DFT results

With DFT (r2SCAN), we obtain for the (001) surface of Y3Ag8 (space group C2/m) (10.9 Å film) a density of states within about 0.2 eV of the Fermi level of 0.510 states/eV per atom.